With MS2, we obtain for Pd<sub>3</sub>Au (Fm-3m, cubic) (remark: doubtful: it includes the strain energy of another functional's geometry) an alloy formation energy referenced to the Im-3m phases of gold and palladium of -35.21 meV/atom.